Simulation summary

Calculations on Rb2KPaO4 in P2/m, No. 10 with r2SCAN yield a nearest neighbours (Pa–O) of 2.04 Å, a nearest neighbours (K–O) of 2.69 Å and a nearest neighbours (Rb–O) of 2.80 Å.
With r2SCAN+U, we obtain for Sr2FeRhO6 in Fm-3m, No. 225 a nearest neighbours (Rh–O) of 1.94 Å, a nearest neighbours (Fe–O) of 1.98 Å and a nearest neighbours (Sr–O) of 2.77 Å.
Calculations on NaLa3SiS7 in P63, No. 173 with r2SCAN yield a nearest neighbours (Si–S) of 2.10 Å, a nearest neighbours (Na–S) of 2.76 Å and a nearest neighbours (La–S) of 2.93 Å.
Calculations on Ca3MgRh8 in R3m, No. 160 with r2SCAN yield a nearest neighbours (Rh–Rh) of 2.60 Å, a nearest neighbours (Ca–Rh) of 3.02 Å and a nearest neighbours (Mg–Rh) of 3.03 Å.
With r2SCAN+U, we obtain for K3Na3PuI8 in R-3m a nearest neighbours (Na–I) of 3.27 Å, a nearest neighbours (Pu–I) of 3.27 Å and a nearest neighbours (K–I) of 3.51 Å.
Calculations on Y2Ni5Cu5 in Pmmm, No. 47 with r2SCAN yield a nearest neighbours (Ni–Ni) of 2.42 Å, a nearest neighbours (Ni–Cu) of 2.43 Å and a nearest neighbours (Y–Ni) of 2.80 Å.
Calculations on Ag3PdF7 in Cm with r2SCAN yield a nearest neighbours (Pd–F) of 1.93 Å and a nearest neighbours (Ag–F) of 2.21 Å.
Calculations on LiY2AgSe4 in P2/m with r2SCAN yield a nearest neighbours (Y–Se) of 2.85 Å, a nearest neighbours (Li–Se) of 2.88 Å and a nearest neighbours (Ag–Se) of 2.89 Å.
With r2SCAN, we obtain for CsBiF4 in Cmcm a nearest neighbours (Bi–F) of 2.17 Å and a nearest neighbours (Cs–F) of 3.03 Å.
With r2SCAN+U, we obtain for FeV2O6 in P-1, No. 2 a nearest neighbours (V–O) of 1.61 Å and a nearest neighbours (Fe–O) of 2.01 Å.
With r2SCAN, we obtain for La2CuSn3 in Fmmm a nearest neighbours (Cu–Sn) of 2.48 Å and a nearest neighbours (La–Sn) of 3.42 Å.
Calculations on LaNi6Ga6 in Immm, No. 71 with r2SCAN yield a nearest neighbours (Ni–Ga) of 2.47 Å, a nearest neighbours (Ni–Ni) of 2.50 Å, a nearest neighbours (Ga–Ga) of 2.56 Å and a nearest neighbours (La–Ga) of 2.89 Å.